{"formula": "B2 CoAl", "xc": "hybrid DFT (HSE06)", "DOS within ~0.4 eV of E_F [states/eV per atom]": 0.251}